Relaxed structures from a DFT study of Ruddlesden-Popper Sr5Ti4O13 with 1 Ba for Sr in 2 formula units; stress-free

They can include metastable forms, forms that only their symmetry keeps from distorting, and reference structures, such as a clean host or a free molecule. Many lattices were held, and may come from another functional. Learned potentials proposed many of the starting structures, and made any amorphous part.

A crystal, started in the Ruddlesden–Popper n = 4 structure (BaSr9Ti8O26), loosely relaxed in PBEsol with the lattice free:
{"group": "Cmm2", "cell": {"a": 5.517, "b": 35.839, "c": 5.518}, "sites": [["Ba", "2b", 0, 0.5, 0.5008], ["O", "2a", 0, 0, 0.497], ["O", "2b", 0, 0.5, 0.9975], ["O", "4e", 0, 0.1094, 0.4962], ["O", "4e", 0, 0.2186, 0.4977], ["O", "4e", 0, 0.2814, 0.9973], ["O", "4e", 0, 0.3906, 0.9972], ["O", "8f", 0.248, 0.0555, 0.2448], ["O", "8f", 0.2483, 0.0556, 0.7484], ["O", "8f", 0.2498, 0.3364, 0.248], ["O", "8f", 0.25, 0.3365, 0.7478], ["Sr", "2a", 0, 0, 0.0032], ["Sr", "4e", 0, 0.1082, 0.0018], ["Sr", "4e", 0, 0.2127, 0.9996], ["Sr", "4e", 0, 0.2873, 0.4998], ["Sr", "4e", 0, 0.3914, 0.5017], ["Ti", "4e", 0, 0.0554, 0.504], ["Ti", "4e", 0, 0.1646, 0.5007], ["Ti", "4e", 0, 0.3354, 0.0008], ["Ti", "4e", 0, 0.4446, 0.0038]]}

A crystal, started in the Ruddlesden–Popper n = 4 structure (1 Ba, 26 O, 9 Sr and 8 Ti atoms), loosely relaxed in PBEsol with the lattice free:
44
Lattice="3.8949 3.8944 -0.0001 3.8966 -3.8961 0.0015 -1.9505 -1.9435 -18.0138" pbc="T T T"
Sr 3.87 -3.876 -18.006
Sr 3.867 0.018 -18.007
O 1.802 -3.909 -16.078
O 3.903 -2.117 -16.059
Ti 1.917 -1.918 -16.06
Ti 5.807 -1.925 -16.05
O 0.007 -1.806 -16.072
O 2.109 -0.013 -16.056
Sr 3.875 -3.886 -14.139
O 1.948 -1.969 -14.121
Sr 3.88 0.014 -14.135
O 1.956 1.946 -14.122
O 1.944 -3.901 -12.181
O -0.002 -1.984 -12.182
O 3.895 -1.92 -12.188
O 1.946 -0.005 -12.195
Ti 1.935 -1.941 -12.138
Ti 5.83 -1.942 -12.133
Sr 3.885 0.001 -10.374
Ba 3.889 -3.895 -10.295
O 1.949 -1.945 -10.181
O 1.945 1.937 -10.18
O 0.003 -0.031 -7.768
O 3.906 -0.002 -7.85
Sr 1.933 -1.946 -7.622
Sr 5.837 -1.946 -7.62
Ti 3.879 -3.886 -5.852
O 3.863 -1.955 -5.859
O 1.955 0.025 -5.852
Ti 3.878 0.007 -5.885
O 5.841 -0.045 -5.839
O 3.931 1.931 -5.832
Sr 1.921 -1.937 -3.863
Sr 5.822 -1.934 -3.862
O 0.019 -0.005 -3.89
O 3.897 -0.034 -3.897
Ti 3.857 0.02 -1.953
O 5.854 0.14 -1.956
O 3.747 1.929 -1.963
Ti 3.864 -3.868 -1.936
O 4.065 -1.966 -1.934
O 1.957 -0.177 -1.941
O 3.915 -0.007 -0.001
O 3.9 3.861 -0.001

A crystal, started in the Ruddlesden–Popper n = 4 structure (1 Ba, 26 O, 9 Sr and 8 Ti atoms), relaxed in PBEsol with the lattice free:
44
Lattice="3.8991 3.9001 0 3.9003 -3.9014 0.0001 -1.9496 -1.9497 -17.9321" pbc="T T T"
O 1.977 -2.008 -17.927
Sr 3.897 -0.017 -17.928
O 1.976 1.899 -17.927
O 1.841 -3.954 -15.978
O 3.926 -2.14 -15.982
Ti 1.938 -1.957 -15.98
Ti 5.832 -1.964 -15.979
O 0.026 -1.871 -15.981
O 2.113 -0.054 -15.986
Sr -0.006 -0.025 -14.07
Sr 3.899 -0.02 -14.069
O 1.977 -1.999 -14.038
O 1.974 1.893 -14.038
O 1.987 -3.947 -12.097
O 0.019 -2.014 -12.095
Ti 1.953 -1.979 -12.06
O 3.919 -1.977 -12.092
O 1.949 -0.046 -12.091
Ti 1.952 1.921 -12.059
Sr 0.008 -0.035 -10.333
Sr 3.909 -0.035 -10.333
O 1.97 -2.001 -10.12
O 1.972 1.905 -10.123
O 0.018 -0.043 -7.867
O 3.916 -0.046 -7.867
Sr 1.962 -1.989 -7.665
Sr 1.961 1.912 -7.66
O 3.925 -1.994 -5.908
O 5.866 -0.06 -5.909
Ti 0.009 -0.035 -5.937
O 1.966 -0.026 -5.908
Ti 3.908 -0.035 -5.938
O 3.906 1.906 -5.91
Ba 1.959 -1.985 -3.897
O 0.017 -0.046 -3.914
O 3.921 -0.048 -3.914
Sr 1.952 1.923 -3.877
O 3.977 -2.002 -1.933
O 1.973 -0.074 -1.919
Ti -0.006 -0.017 -1.944
Ti 3.892 -0.017 -1.945
O 5.873 -0.03 -1.92
O 3.871 1.899 -1.927
Sr 1.943 1.929 -0.007

A crystal, started in the Ruddlesden–Popper n = 4 structure (BaSr9Ti8O26), relaxed in r2SCAN+rVV10 with the lattice free:
{"group": "Amm2", "cell": {"a": 5.524, "b": 5.523, "c": 35.954}, "sites": [["Ba", "2a", 0, 0, 0.112], ["O", "2a", 0, 0, 0.2858], ["O", "2a", 0, 0, 0.3949], ["O", "2a", 0, 0, 0.5032], ["O", "2a", 0, 0, 0.6124], ["O", "2a", 0, 0, 0.7226], ["O", "2b", 0.5, 0, 0.0032], ["O", "2b", 0.5, 0, 0.1124], ["O", "2b", 0.5, 0, 0.2226], ["O", "2b", 0.5, 0, 0.7859], ["O", "2b", 0.5, 0, 0.8949], ["O", "8f", 0.2499, 0.2499, 0.949], ["O", "8f", 0.25, 0.25, 0.3408], ["O", "8f", 0.2518, 0.2482, 0.6681], ["O", "8f", 0.2521, 0.2479, 0.5568], ["Sr", "2a", 0, 0, 0.0031], ["Sr", "2a", 0, 0, 0.2173], ["Sr", "2a", 0, 0, 0.7915], ["Sr", "2a", 0, 0, 0.8959], ["Sr", "2b", 0.5, 0, 0.2915], ["Sr", "2b", 0.5, 0, 0.3959], ["Sr", "2b", 0.5, 0, 0.5034], ["Sr", "2b", 0.5, 0, 0.6115], ["Sr", "2b", 0.5, 0, 0.7171], ["Ti", "2a", 0, 0, 0.3399], ["Ti", "2a", 0, 0, 0.449], ["Ti", "2a", 0, 0, 0.5575], ["Ti", "2a", 0, 0, 0.6688], ["Ti", "2b", 0.5, 0, 0.0574], ["Ti", "2b", 0.5, 0, 0.1688], ["Ti", "2b", 0.5, 0, 0.8399], ["Ti", "2b", 0.5, 0, 0.949]]}

A crystal, started in the Ruddlesden–Popper n = 4 structure (BaSr9Ti8O26), relaxed in LDA with the lattice free:
{"group": "C2", "cell": {"a": 5.462, "b": 35.556, "c": 5.462, "beta": 90.01}, "sites": [["Ba", "2b", 0, 0.8879, 0.5], ["O", "2a", 0, 0.1052, 0], ["O", "2a", 0, 0.2145, 0], ["O", "2a", 0, 0.7771, 0], ["O", "2a", 0, 0.8874, 0], ["O", "2a", 0, 0.9968, 0], ["O", "2b", 0, 0.2771, 0.5], ["O", "2b", 0, 0.3874, 0.5], ["O", "2b", 0, 0.4968, 0.5], ["O", "2b", 0, 0.6052, 0.5], ["O", "2b", 0, 0.7146, 0.5], ["O", "4c", 0.2285, 0.051, 0.7284], ["O", "4c", 0.2287, 0.551, 0.7713], ["O", "4c", 0.2405, 0.4427, 0.2405], ["O", "4c", 0.2446, 0.9432, 0.2554], ["O", "4c", 0.2466, 0.6594, 0.2467], ["O", "4c", 0.2467, 0.1594, 0.2534], ["O", "4c", 0.2475, 0.3319, 0.7525], ["O", "4c", 0.249, 0.3318, 0.249], ["Sr", "2a", 0, 0.2829, 0], ["Sr", "2a", 0, 0.3884, 0], ["Sr", "2a", 0, 0.4964, 0], ["Sr", "2a", 0, 0.6045, 0], ["Sr", "2a", 0, 0.7086, 0], ["Sr", "2b", 0, 0.1045, 0.5], ["Sr", "2b", 0, 0.2086, 0.5], ["Sr", "2b", 0, 0.7828, 0.5], ["Sr", "2b", 0, 0.9967, 0.5], ["Ti", "2a", 0, 0.0511, 0], ["Ti", "2a", 0, 0.1604, 0], ["Ti", "2a", 0, 0.8311, 0], ["Ti", "2a", 0, 0.9424, 0], ["Ti", "2b", 0, 0.3311, 0.5], ["Ti", "2b", 0, 0.4424, 0.5], ["Ti", "2b", 0, 0.5511, 0.5], ["Ti", "2b", 0, 0.6604, 0.5]]}
